We ran r2SCAN on a Ga atom (bonded to 5 O; 2.76 Å from the defect) at an O vacancy (charge 0; the missing O was bonded to 3 Ga; nearest metals Ga at 1.4 Å, Ga at 1.6 Å, Ga at 2.8 Å, Ga at 3.2 Å and Ga at 3.4 Å) in amorphous indium-gallium oxide (1:5 In:Ga) (remark: not checked against measurements; a learned potential made the glass; with the core hole its sign may differ) and found that its Ga 1s binding energy shift in the initial-state approximation, relative to the Ga mean in the pristine film is -0.09 eV and its ΔEB(Ga 1s, initial state) with respect to the same site in the defect-free cell is 0.19 eV.

When a Ga atom (bonded to 4 O; 2.76 Å from the defect) at an O vacancy holding one H (charge +1; as H on metal; the missing O was bonded to 3 Ga; nearest metals Ga at 1.8 Å, Ga at 1.9 Å, Ga at 2.8 Å, Ga at 3.5 Å and Ga at 3.7 Å) in amorphous Ga-Zn oxide (Ga:Zn = 2:1) is calculated with r2SCAN (remark: not checked against measurements; a learned potential made the glass; includes a lasting rearrangement of the glass; without the cell's charged background, about 0.2 eV higher per unit of positive charge; with the core hole its sign may differ), the Ga 1s binding energy shift in the initial-state approximation, relative to the Ga mean in the pristine film is 0.04 eV and the ΔEB(Ga 1s, initial state) with respect to the same site in the defect-free cell is -0.03 eV.

When a Ga atom (neighbours O at 1.79, 1.83 and 1.83 Å; H at 1.59 Å; nearest metal Ga at 3.08 Å; 1.59 Å from the defect) at an O vacancy with two H 2.7 and 4.2 Å away (charge +2; as one H on metal and a hydroxyl; the missing O was bonded to 3 Ga; the metals nearest to the vacant site are Ga at 2.0 Å, Ga at 2.1 Å, Ga at 2.4 Å, Ga at 2.8 Å and Ga at 3.4 Å) in amorphous Ga-Zn oxide (Ga:Zn = 5:1) is calculated with r2SCAN (remark: not checked against measurements; a learned potential made the glass; without the cell's charged background, about 0.2 eV higher per unit of positive charge; with the core hole its sign may differ), the Ga 1s binding energy shift in the initial-state approximation, relative to the Ga mean in the pristine film is 0.23 eV and the ΔEB(Ga 1s, initial state) with respect to the same site in the defect-free cell is 0.14 eV.

When a Ga atom (bonded to 5 O; 2.84 Å from the defect) at interstitial H (charge -1; as a hydroxyl; nearest metals Ga at 2.5 Å, Ga at 2.5 Å, Ga at 2.8 Å, Ga at 2.9 Å and Ga at 3.1 Å) in amorphous Ga2O3 is calculated with r2SCAN (remark: not checked against measurements; a learned potential made the glass; metals trap two of the electrons; without the cell's charged background, about 0.2 eV higher per unit of positive charge; with the core hole its sign may differ), the Ga 1s binding energy shift in the initial-state approximation, relative to the Ga mean in the pristine film is -0.52 eV and the ΔEB(Ga 1s, initial state) with respect to the same site in the defect-free cell is -0.10 eV.

We ran r2SCAN on a Ga atom (bonded to 5 O; 3.66 Å from the defect) at an O vacancy holding one H (charge -1; as H on metal; the missing O was bonded to 3 Ga and 1 Zn; nearest metals Ga at 1.5 Å, Ga at 1.8 Å, Zn at 2.2 Å, Ga at 2.4 Å and Zn at 3.4 Å) in a-In–Ga–Zn–O with cation ratio In:Ga:Zn = 1:4:1 (remark: not checked against measurements; a learned potential made the glass; it may ionize in a larger cell; metals trap two of the electrons, and in HSE06 such forms are almost never as stable as charge +1; without the cell's charged background, about 0.2 eV higher per unit of positive charge; with the core hole its sign may differ) and found that its Ga 1s binding energy shift in the initial-state approximation, relative to the Ga mean in the pristine film is -0.35 eV and its ΔEB(Ga 1s, initial state) with respect to the same site in the defect-free cell is -0.09 eV.

We ran r2SCAN on a Ga atom (bonded to 4 O; 3.09 Å from the defect) at an O vacancy with one H 2.6 Å away (charge -1; as H on metal; the missing O was bonded to 3 In; the metals nearest to the vacant site are In at 1.5 Å, In at 2.0 Å, In at 2.3 Å, Ga at 3.1 Å and Zn at 3.2 Å) in amorphous In-Ga-Zn oxide (In:Ga:Zn = 2:3:1) (remark: not checked against measurements; a learned potential made the glass; metals trap two of the electrons, and in HSE06 such forms are almost never as stable as charge +1; without the cell's charged background, about 0.2 eV higher per unit of positive charge; with the core hole its sign may differ) and found that its Ga 1s binding energy shift in the initial-state approximation, relative to the Ga mean in the pristine film is -0.61 eV and its ΔEB(Ga 1s, initial state) with respect to the same site in the defect-free cell is 0.05 eV.

When a Ga atom (bonded to 5 O; 3.94 Å from the defect) at an O vacancy holding one H (charge +1; as H on metal; the missing O was bonded to 2 In and 1 Ga; nearest metals Ga at 1.9 Å, In at 2.7 Å, Ga at 3.0 Å, Ga at 3.2 Å and In at 3.2 Å) in amorphous In-Ga oxide (In:Ga = 1:2) is calculated with r2SCAN (remark: not checked against measurements; a learned potential made the glass; without the cell's charged background, about 0.2 eV higher per unit of positive charge; with the core hole its sign may differ), the Ga 1s binding energy shift in the initial-state approximation, relative to the Ga mean in the pristine film is 0.05 eV and the ΔEB(Ga 1s, initial state) with respect to the same site in the defect-free cell is -0.08 eV.